Relaxed structures from a DFT study of Fe on In's site in InP (F-43m)

They can include metastable forms and reference structures, such as a clean host or a free molecule. Learned potentials proposed many of the starting structures, and made any amorphous part.

A periodic cell (FeIn127P128, net moment 5 μB), relaxed in HSE06:
256
Lattice="-11.8044 11.8044 11.8044 11.8044 -11.8044 11.8044 11.8044 11.8044 -11.8044" pbc="T T T"
In 11.806 8.885 -8.885
In 8.886 11.806 -8.885
P 7.377 7.378 -7.377
P 13.273 7.398 -7.398
P 10.331 10.331 -7.381
P 7.398 13.273 -7.398
In 5.901 5.901 -5.901
In 11.804 5.914 -5.914
In 8.855 8.855 -5.906
In 5.914 11.804 -5.914
P 7.373 4.424 -4.424
P 13.279 4.434 -4.434
P 4.424 7.373 -4.424
P 10.328 7.379 -4.428
P 7.379 10.328 -4.428
P 4.434 13.279 -4.434
In 11.805 2.956 -2.956
In 8.851 5.901 -2.952
In 14.756 5.903 -2.953
In 5.901 8.851 -2.952
In 11.804 8.853 -2.951
In 2.955 11.805 -2.956
In 8.853 11.804 -2.951
In 5.903 14.757 -2.953
In 5.895 2.948 -2.948
In 17.71 2.949 -2.949
In 2.948 5.896 -2.948
In 2.949 17.71 -2.949
P 7.378 1.475 -1.475
P 13.278 1.478 -1.478
P 19.186 1.473 -1.473
P 4.406 4.406 -1.469
P 10.329 4.427 -1.477
P 16.232 4.425 -1.476
P 1.475 7.378 -1.475
P 7.37 7.37 -1.474
P 13.281 7.377 -1.475
P 4.427 10.329 -1.476
P 10.327 10.327 -1.474
P 1.477 13.279 -1.477
P 7.377 13.281 -1.475
P 4.425 16.232 -1.476
P 1.473 19.186 -1.473
P 1.384 1.384 -1.384
Fe 0 0 0.001
In 5.901 0 0
In 11.804 0 0
In 17.707 0 0
In 2.919 2.919 -0.002
In 8.853 2.951 0
In 14.755 2.951 0
In 0 5.901 0
In 5.89 5.89 0
In 11.804 5.902 0
In 8.848 8.849 -0.001
In 2.951 8.854 0
In 0 11.804 0
In 5.902 11.804 0
In 2.951 14.755 0
In 0 17.707 0
P 1.384 -1.385 1.385
P -1.385 1.385 1.384
P 7.378 -1.475 1.475
P 13.278 -1.478 1.478
P 19.186 -1.473 1.473
P 4.423 1.473 1.473
P 10.33 1.478 1.478
P 16.231 1.475 1.475
P 1.473 4.423 1.473
P 7.376 4.425 1.476
P 13.28 4.427 1.477
P -1.475 7.378 1.475
P 4.425 7.376 1.476
P 10.328 7.377 1.476
P 1.477 10.33 1.478
P 7.377 10.328 1.476
P -1.478 13.279 1.478
P 4.427 13.28 1.477
P 1.475 16.231 1.475
P -1.473 19.186 1.473
In 5.895 -2.948 2.948
In 17.71 -2.949 2.949
In 2.919 -0.002 2.919
In -0.002 2.919 2.919
In 5.898 2.949 2.95
In 17.713 2.948 2.948
In -2.948 5.896 2.948
In 2.949 5.898 2.949
In -2.95 17.71 2.949
In 2.948 17.713 2.948
In 11.805 -2.956 2.956
In 8.853 0 2.951
In 14.755 0 2.951
In 11.803 2.956 2.956
In 8.852 5.903 2.953
In 14.757 5.901 2.952
In 0 8.853 2.951
In 5.903 8.852 2.953
In 11.804 8.853 2.951
In -2.956 11.805 2.956
In 2.955 11.803 2.956
In 8.853 11.804 2.951
In 0 14.755 2.951
In 5.901 14.757 2.952
P 7.373 -4.424 4.424
P 13.279 -4.435 4.435
P 4.406 -1.469 4.406
P 10.329 -1.477 4.427
P 16.232 -1.476 4.426
P 1.473 1.473 4.423
P 7.376 1.476 4.426
P 13.28 1.476 4.427
P -1.469 4.406 4.406
P 4.427 4.427 4.427
P 10.33 4.434 4.434
P 16.235 4.424 4.424
P -4.424 7.373 4.424
P 1.476 7.376 4.426
P 7.38 7.38 4.431
P 13.28 7.379 4.428
P -1.477 10.329 4.427
P 4.434 10.33 4.435
P 10.329 10.329 4.426
P -4.435 13.279 4.435
P 1.476 13.28 4.427
P 7.379 13.281 4.428
P -1.477 16.232 4.426
P 4.424 16.235 4.424
In 5.901 -5.901 5.902
In 11.804 -5.915 5.915
In 8.851 -2.952 5.901
In 14.756 -2.953 5.903
In 2.948 -2.948 5.896
In 0 0 5.902
In 5.89 0 5.89
In 11.804 0 5.902
In -2.948 2.948 5.896
In 2.949 2.95 5.899
In 8.852 2.953 5.903
In 14.757 2.952 5.901
In -5.902 5.901 5.902
In 0 5.89 5.89
In 5.903 5.903 5.903
In 11.804 5.915 5.915
In -2.952 8.851 5.901
In 2.953 8.852 5.903
In 8.856 8.857 5.909
In -5.915 11.805 5.915
In 0 11.804 5.902
In 5.914 11.804 5.915
In -2.953 14.757 5.903
In 2.952 14.757 5.901
P 7.377 -7.378 7.378
P 13.273 -7.398 7.399
P 4.424 -4.424 7.373
P 10.328 -4.428 7.379
P 1.475 -1.475 7.378
P 7.37 -1.475 7.37
P 13.281 -1.476 7.377
P -1.476 1.475 7.378
P 4.425 1.476 7.376
P 10.328 1.475 7.377
P -4.424 4.424 7.373
P 1.476 4.426 7.377
P 7.38 4.431 7.381
P 13.28 4.428 7.379
P -7.378 7.378 7.378
P -1.475 7.37 7.37
P 4.431 7.381 7.38
P 10.335 7.399 7.399
P -4.428 10.328 7.379
P 1.475 10.328 7.377
P 7.398 10.335 7.399
P -7.399 13.273 7.399
P -1.476 13.281 7.377
P 4.428 13.281 7.379
In 8.848 -0.001 8.849
In -0.001 8.849 8.849
In 11.806 -8.886 8.885
In 8.855 -5.906 8.855
In 5.901 -2.952 8.852
In 11.804 -2.951 8.853
In 2.951 0 8.854
In 0 2.951 8.854
In 5.903 2.953 8.852
In 11.804 2.951 8.853
In -2.952 5.901 8.851
In 2.953 5.903 8.852
In 8.856 5.909 8.857
In -5.906 8.855 8.855
In 5.909 8.856 8.857
In 11.803 8.886 8.886
In -8.886 11.806 8.886
In -2.951 11.804 8.853
In 2.951 11.804 8.853
In 8.886 11.802 8.886
P 10.331 -7.382 10.332
P 7.379 -4.428 10.328
P 4.427 -1.477 10.329
P 10.327 -1.474 10.327
P 1.477 1.478 10.33
P 7.377 1.476 10.328
P -1.477 4.427 10.329
P 4.434 4.434 10.33
P 10.329 4.426 10.329
P -4.428 7.379 10.328
P 1.475 7.377 10.328
P 7.399 7.399 10.335
P -7.382 10.331 10.331
P -1.475 10.327 10.327
P 4.426 10.329 10.329
P 10.42 10.42 10.421
In 8.885 -8.885 11.806
In 5.914 -5.915 11.805
In 2.955 -2.956 11.805
In 8.853 -2.951 11.804
In 0 0 11.804
In 5.902 0 11.804
In -2.956 2.956 11.805
In 2.955 2.956 11.804
In 8.853 2.951 11.805
In -5.915 5.914 11.805
In 0 5.902 11.804
In 5.914 5.915 11.804
In -8.885 8.885 11.806
In -2.951 8.853 11.804
In 2.951 8.853 11.804
In 8.885 8.886 11.803
P 7.398 -7.398 13.274
P 4.434 -4.435 13.279
P 1.477 -1.478 13.279
P 7.377 -1.476 13.281
P -1.478 1.478 13.279
P 4.427 1.477 13.28
P -4.435 4.434 13.279
P 1.476 4.427 13.28
P 7.379 4.428 13.281
P -7.399 7.398 13.274
P -1.476 7.377 13.281
P 4.428 7.379 13.281
In 5.903 -2.953 14.757
In 2.951 0 14.755
In 0 2.951 14.755
In 5.901 2.952 14.757
In -2.953 5.903 14.757
In 2.952 5.901 14.757
P 4.425 -1.476 16.233
P 1.475 1.475 16.231
P -1.477 4.425 16.233
P 4.424 4.424 16.236
In 2.949 -2.949 17.71
In 0 0 17.707
In -2.949 2.949 17.71
In 2.948 2.948 17.713
P 1.473 -1.473 19.186
P -1.473 1.473 19.186

A periodic cell (FeIn127P128, charge -1, net moment 4 μB), relaxed in HSE06:
256
Lattice="-11.8044 11.8044 11.8044 11.8044 -11.8044 11.8044 11.8044 11.8044 -11.8044" pbc="T T T"
In 11.831 8.898 -8.898
P 7.379 7.38 -7.38
P 13.273 7.393 -7.393
P 10.33 10.332 -7.392
In 5.904 5.905 -5.904
In 11.808 5.914 -5.914
In 8.862 8.862 -5.916
In 5.909 11.807 -5.91
P 7.377 4.427 -4.426
P 13.278 4.432 -4.432
P 4.425 7.375 -4.426
P 10.328 7.381 -4.431
P 7.379 10.328 -4.431
P 4.429 13.279 -4.429
In 5.896 2.951 -2.951
In 11.805 2.954 -2.954
In 8.854 5.904 -2.955
In 14.757 5.902 -2.952
In 5.903 8.853 -2.954
In 11.806 8.855 -2.956
In 2.952 11.805 -2.952
In 8.854 11.806 -2.956
In 5.901 14.759 -2.952
In 17.716 2.944 -2.943
In 2.951 5.892 -2.95
In 2.942 17.72 -2.942
P 7.375 1.475 -1.475
P 13.28 1.477 -1.477
P 19.191 1.475 -1.474
P 4.419 4.417 -1.469
P 10.328 4.428 -1.476
P 16.232 4.426 -1.477
P 1.475 7.373 -1.474
P 7.376 7.375 -1.475
P 13.28 7.379 -1.477
P 4.427 10.328 -1.476
P 10.328 10.329 -1.477
P 1.476 13.281 -1.476
P 7.377 13.28 -1.477
P 4.425 16.234 -1.477
P 1.474 19.196 -1.472
P 1.412 1.399 -1.398
Fe -0.001 -0.001 0.001
In 5.888 0 0
In 11.804 0 0
In 17.72 0 0
In 2.917 2.913 -0.028
In 20.692 2.914 0.028
In 8.85 2.95 -0.001
In 14.758 2.95 0.001
In 0 5.886 0
In 5.896 5.895 -0.002
In 11.804 5.903 0
In 2.95 8.849 -0.001
In 8.852 8.852 -0.001
In 0 11.804 0
In 5.902 11.804 0
In 2.95 14.76 0.001
In 0 17.722 0
P 1.413 -1.399 1.4
P 22.196 1.4 1.399
P 7.375 -1.475 1.475
P 13.28 -1.477 1.477
P 19.191 -1.475 1.475
P 4.417 1.475 1.475
P 10.328 1.477 1.477
P 16.233 1.475 1.475
P 1.474 4.413 1.472
P 7.376 4.426 1.477
P 13.28 4.428 1.476
P 19.189 4.417 1.47
P -1.475 7.373 1.474
P 4.425 7.374 1.477
P 10.328 7.379 1.477
P 1.476 10.328 1.476
P 7.377 10.328 1.477
P -1.476 13.281 1.476
P 4.427 13.281 1.476
P 1.475 16.236 1.474
P -1.474 19.196 1.472
In 17.716 -2.943 2.943
In 2.918 -0.029 2.914
In 20.692 0.029 2.913
In -0.026 2.907 2.906
In 5.892 2.944 2.943
In -2.951 5.892 2.95
In 2.943 5.889 2.943
In -0.002 8.849 2.949
In 0.001 14.76 2.949
In -2.943 17.72 2.942
In 2.951 17.716 2.95
In 5.896 -2.951 2.951
In 11.805 -2.954 2.954
In 8.85 -0.001 2.951
In 14.758 0.001 2.95
In 11.803 2.954 2.954
In 17.713 2.951 2.951
In 8.851 5.902 2.952
In 14.754 5.904 2.954
In 5.901 8.85 2.952
In 11.803 8.855 2.956
In -2.953 11.805 2.952
In 2.952 11.803 2.952
In 8.854 11.803 2.956
In 5.904 14.756 2.954
P 7.377 -4.427 4.427
P 13.278 -4.432 4.432
P 4.42 -1.47 4.418
P 10.328 -1.476 4.428
P 16.232 -1.477 4.425
P 1.475 1.473 4.412
P 7.376 1.477 4.426
P 13.28 1.476 4.427
P 19.189 1.47 4.417
P -1.469 4.411 4.411
P 4.425 4.425 4.425
P 10.33 4.432 4.432
P 16.231 4.427 4.426
P -4.426 7.375 4.426
P 1.476 7.374 4.424
P 7.379 7.379 4.43
P 13.28 7.381 4.431
P -1.476 10.328 4.426
P 4.428 10.329 4.429
P 10.329 10.33 4.432
P -4.429 13.279 4.429
P 1.475 13.281 4.426
P 7.379 13.281 4.43
P -1.476 16.235 4.424
P 4.425 16.234 4.426
In 5.904 -5.904 5.905
In 11.807 -5.914 5.914
In 8.854 -2.955 5.904
In 14.757 -2.952 5.902
In 2.951 -2.95 5.892
In 0 0 5.885
In 5.896 -0.002 5.895
In 11.804 0 5.903
In -2.951 2.95 5.892
In 2.942 2.943 5.889
In 8.851 2.952 5.902
In 14.755 2.955 5.904
In -5.905 5.904 5.905
In -0.004 5.891 5.891
In 5.9 5.9 5.9
In 11.801 5.914 5.914
In 2.95 8.85 5.9
In -2.954 8.852 5.903
In 8.853 8.855 5.913
In -5.909 11.807 5.91
In 0 11.804 5.902
In 5.908 11.802 5.91
In -2.951 14.759 5.9
In 2.953 14.757 5.903
P 7.379 -7.379 7.38
P 13.273 -7.394 7.394
P 4.425 -4.426 7.375
P 10.328 -4.431 7.381
P 1.475 -1.474 7.372
P 7.376 -1.475 7.376
P 13.28 -1.477 7.378
P -1.475 1.474 7.372
P 4.425 1.477 7.374
P 10.329 1.477 7.378
P -4.425 4.426 7.375
P 1.476 4.424 7.374
P 7.379 4.429 7.379
P 13.28 4.43 7.38
P -7.379 7.379 7.38
P -1.474 7.373 7.373
P 4.427 7.378 7.378
P 10.335 7.394 7.394
P -4.428 10.327 7.379
P 1.476 10.328 7.377
P 7.384 10.335 7.387
P -7.385 13.274 7.388
P -1.476 13.281 7.377
P 4.428 13.282 7.379
In 2.95 -0.001 8.849
In -0.002 2.949 8.848
In 11.831 -8.898 8.899
In 8.862 -5.915 8.862
In 5.903 -2.954 8.853
In 11.806 -2.956 8.855
In 8.852 -0.001 8.852
In 5.9 2.952 8.85
In 11.803 2.956 8.855
In -2.953 5.903 8.852
In 2.95 5.9 8.85
In 8.853 5.912 8.855
In -5.913 8.861 8.861
In -0.001 8.851 8.851
In 5.908 8.853 8.853
In 11.778 8.898 8.899
In -8.888 11.833 8.892
In -2.955 11.806 8.854
In 2.954 11.803 8.854
In 8.887 11.776 8.891
P 10.33 -7.392 10.332
P 7.379 -4.43 10.328
P 4.427 -1.476 10.328
P 10.328 -1.477 10.329
P 1.476 1.476 10.328
P 7.377 1.477 10.329
P -1.476 4.426 10.328
P 4.428 4.429 10.33
P 10.329 4.432 10.33
P -4.428 7.379 10.328
P 1.476 7.377 10.328
P 7.385 7.387 10.335
P -7.387 10.33 10.33
P -1.476 10.328 10.328
P 4.429 10.33 10.33
P 10.392 10.405 10.405
In 5.908 -5.91 11.807
In 2.952 -2.952 11.805
In 8.854 -2.956 11.806
In 0 0 11.804
In 5.902 0 11.805
In -2.952 2.952 11.805
In 2.952 2.952 11.804
In 8.854 2.956 11.803
In -5.908 5.91 11.807
In 0 5.901 11.804
In 5.908 5.91 11.802
In -8.887 8.891 11.833
In -2.955 8.854 11.806
In 2.954 8.854 11.803
In 8.887 8.891 11.776
P 4.428 -4.429 13.28
P 1.476 -1.475 13.281
P 7.377 -1.477 13.281
P -1.476 1.475 13.281
P 4.427 1.476 13.281
P -4.429 4.429 13.28
P 1.475 4.426 13.281
P 7.379 4.43 13.281
P -7.385 7.387 13.274
P -1.476 7.377 13.281
P 4.427 7.379 13.281
In 5.9 -2.952 14.759
In 2.95 0.001 14.76
In 0.001 2.949 14.76
In 5.903 2.954 14.756
In -2.95 5.9 14.759
In 2.953 5.903 14.757
P 4.425 -1.477 16.235
P 1.475 1.474 16.237
P -1.476 4.424 16.235
P 4.425 4.426 16.234
In 2.942 -2.943 17.72
In 0 0 17.723
In -2.943 2.943 17.72
In 2.951 2.95 17.717
P 1.474 -1.472 19.197
P -1.474 1.472 19.197

A periodic cell (FeIn127P128, net moment 5 μB), relaxed in DD-r2SCAN (10.3% exact exchange):
256
Lattice="-11.784 11.784 11.784 11.784 -11.784 11.784 11.784 11.784 -11.784" pbc="T T T"
In 11.786 8.872 -8.871
In 8.871 11.787 -8.871
P 7.364 7.365 -7.365
P 13.25 7.386 -7.386
P 10.313 10.314 -7.369
P 7.386 13.25 -7.386
In 5.891 5.891 -5.891
In 11.783 5.905 -5.905
In 8.839 8.84 -5.896
In 5.904 11.784 -5.904
P 7.36 4.416 -4.416
P 13.255 4.427 -4.427
P 4.416 7.36 -4.416
P 10.31 7.366 -4.42
P 7.366 10.31 -4.42
P 4.427 13.256 -4.427
In 11.784 2.951 -2.951
In 2.95 11.785 -2.951
In 5.885 2.943 -2.943
In 17.68 2.944 -2.944
In 2.942 5.885 -2.943
In 8.836 5.891 -2.947
In 14.731 5.893 -2.948
In 5.891 8.836 -2.947
In 11.783 8.838 -2.945
In 8.837 11.784 -2.945
In 5.892 14.731 -2.948
In 2.943 17.68 -2.944
P 7.365 1.473 -1.472
P 13.255 1.475 -1.475
P 19.153 1.47 -1.47
P 4.397 4.398 -1.466
P 10.31 4.42 -1.474
P 16.204 4.418 -1.474
P 1.472 7.365 -1.472
P 7.356 7.357 -1.472
P 13.257 7.364 -1.473
P 4.419 10.311 -1.474
P 10.308 10.309 -1.472
P 1.475 13.256 -1.475
P 7.364 13.258 -1.473
P 4.417 16.204 -1.474
P 1.47 19.153 -1.47
P 1.377 1.378 -1.378
Fe -0.001 0 0
In 5.891 0 0
In 11.783 0 0
In 17.676 0 0
In 2.912 2.912 -0.003
In 8.838 2.946 0
In 14.729 2.946 0
In -0.001 5.891 0
In 5.879 5.879 0
In 11.783 5.892 0
In 2.945 8.838 0
In 8.833 8.833 -0.001
In -0.001 11.784 0
In 5.891 11.784 0
In 2.946 14.729 0
In 0 17.677 0
P 1.377 -1.378 1.378
P -1.379 1.378 1.378
P 7.365 -1.473 1.473
P 13.255 -1.475 1.475
P 19.153 -1.47 1.471
P 4.414 1.47 1.471
P 10.312 1.475 1.475
P 16.202 1.473 1.473
P 1.47 4.415 1.471
P 7.363 4.418 1.474
P 13.256 4.42 1.474
P -1.473 7.365 1.473
P 4.417 7.363 1.474
P 10.309 7.364 1.473
P 1.475 10.312 1.475
P 7.364 10.31 1.473
P -1.476 13.256 1.475
P 4.419 13.257 1.474
P 1.472 16.203 1.473
P -1.471 19.153 1.47
In 5.885 -2.943 2.943
In 17.68 -2.944 2.944
In 2.912 -0.003 2.913
In 8.838 0 2.946
In 14.729 0 2.946
In -0.004 2.913 2.913
In 5.887 2.944 2.944
In 17.682 2.943 2.943
In -2.943 5.885 2.943
In 2.943 5.888 2.944
In 8.836 5.893 2.948
In 14.731 5.891 2.947
In -0.001 8.838 2.946
In 5.892 8.837 2.948
In 11.783 8.838 2.946
In 8.837 11.784 2.946
In 0 14.729 2.946
In 5.891 14.732 2.947
In -2.945 17.68 2.944
In 2.942 17.683 2.943
In 11.784 -2.951 2.951
In 11.783 2.951 2.951
In -2.951 11.785 2.951
In 2.95 11.783 2.951
P 7.36 -4.416 4.416
P 13.255 -4.427 4.427
P 4.397 -1.466 4.398
P 10.31 -1.474 4.42
P 16.204 -1.474 4.418
P 1.47 1.47 4.415
P 7.363 1.474 4.418
P 13.256 1.474 4.42
P -1.467 4.398 4.398
P 4.419 4.419 4.419
P 10.311 4.427 4.428
P 16.207 4.416 4.416
P -4.417 7.36 4.416
P 1.473 7.364 4.418
P 7.367 7.368 4.424
P 13.257 7.366 4.421
P -1.475 10.311 4.42
P 4.427 10.312 4.427
P 10.311 10.311 4.419
P -4.428 13.256 4.427
P 1.474 13.257 4.42
P 7.366 13.258 4.421
P -1.474 16.204 4.418
P 4.416 16.208 4.416
In 5.891 -5.891 5.891
In 11.783 -5.905 5.905
In 2.942 -2.943 5.886
In 8.836 -2.947 5.892
In 14.731 -2.948 5.893
In -0.001 0 5.892
In 5.879 0 5.88
In 11.783 0 5.892
In -2.943 2.943 5.886
In 2.943 2.944 5.888
In 8.836 2.948 5.893
In 14.731 2.947 5.892
In -5.892 5.891 5.891
In 0 5.879 5.88
In 5.892 5.893 5.893
In 11.783 5.905 5.905
In -2.948 8.836 5.891
In 2.947 8.837 5.893
In 8.841 8.841 5.899
In -5.905 11.784 5.905
In -0.001 11.784 5.892
In 5.904 11.784 5.905
In -2.948 14.731 5.893
In 2.947 14.732 5.891
P 7.364 -7.365 7.365
P 13.25 -7.386 7.387
P 4.416 -4.416 7.36
P 10.31 -4.42 7.367
P 1.472 -1.473 7.365
P 7.356 -1.472 7.357
P 13.257 -1.473 7.364
P -1.473 1.473 7.365
P 4.417 1.474 7.364
P 10.309 1.473 7.365
P -4.417 4.416 7.36
P 1.473 4.418 7.364
P 7.367 4.424 7.368
P 13.257 4.42 7.367
P -7.365 7.365 7.365
P -1.473 7.357 7.357
P 4.423 7.368 7.368
P 10.317 7.386 7.387
P -4.421 10.31 7.367
P 1.472 10.31 7.364
P 7.386 10.317 7.387
P -7.387 13.25 7.387
P -1.474 13.258 7.364
P 4.42 13.258 7.367
In 8.839 -5.896 8.84
In 5.891 -2.947 8.836
In 11.783 -2.946 8.838
In 2.945 0 8.839
In 8.833 -0.001 8.833
In -0.001 2.946 8.839
In 5.892 2.948 8.837
In 11.783 2.946 8.838
In -2.948 5.891 8.836
In 2.947 5.893 8.837
In 8.841 5.899 8.842
In -5.897 8.84 8.84
In -0.001 8.833 8.833
In 5.898 8.841 8.842
In -2.946 11.784 8.838
In 2.945 11.784 8.838
In 11.786 -8.871 8.872
In 11.78 8.872 8.872
In -8.872 11.787 8.872
In 8.871 11.781 8.872
P 10.313 -7.369 10.314
P 7.366 -4.421 10.31
P 4.419 -1.474 10.311
P 10.308 -1.472 10.309
P 1.475 1.475 10.312
P 7.364 1.473 10.31
P -1.475 4.42 10.311
P 4.427 4.427 10.312
P 10.311 4.419 10.312
P -4.421 7.366 10.31
P 1.472 7.364 10.31
P 7.386 7.386 10.318
P -7.37 10.314 10.314
P -1.472 10.309 10.309
P 4.418 10.311 10.311
P 10.406 10.406 10.406
In 8.871 -8.871 11.787
In 5.904 -5.905 11.784
In 2.95 -2.951 11.785
In 8.837 -2.946 11.784
In -0.001 0 11.784
In 5.891 0 11.784
In 8.837 2.946 11.784
In -2.951 2.951 11.785
In 2.95 2.951 11.783
In -5.905 5.905 11.784
In -0.001 5.892 11.784
In 5.904 5.905 11.784
In -2.946 8.838 11.784
In 2.945 8.838 11.784
In -8.872 8.872 11.787
In 8.871 8.872 11.781
P 7.386 -7.386 13.251
P 4.427 -4.427 13.256
P 1.475 -1.475 13.256
P 7.364 -1.473 13.258
P -1.476 1.475 13.256
P 4.419 1.474 13.257
P -4.428 4.427 13.256
P 1.474 4.42 13.257
P 7.366 4.42 13.258
P -7.387 7.386 13.251
P -1.473 7.364 13.258
P 4.42 7.366 13.258
In 5.892 -2.948 14.731
In 2.945 0 14.73
In 0 2.946 14.73
In 5.891 2.947 14.732
In -2.948 5.893 14.731
In 2.947 5.891 14.732
P 4.417 -1.474 16.205
P 1.472 1.473 16.203
P -1.474 4.418 16.205
P 4.416 4.416 16.208
In 2.943 -2.944 17.68
In -0.001 0 17.677
In -2.945 2.944 17.68
In 2.942 2.943 17.683
P 1.47 -1.47 19.154
P -1.471 1.47 19.154
